Crystal	Symmetry	Case	Functional	Remark	ΔE_f [eV]
RbK3Na2As2 (rubidium potassium sodium arsenide)	No. 156	neutral sodium-on-potassium antisite (next to 4 As, 3 K, 3 Na and 1 Rb), relative to the pure elements, supercell of 32 atoms	BEEF-vdW	doubtful: it includes the strain energy of another functional's geometry	0.00
BaIn2Sb (barium indium antimonide)	No. 99	neutral antimony vacancy, relative to the pure elements, supercell of 32 atoms	BEEF-vdW	doubtful: it includes the strain energy of another functional's geometry	1.58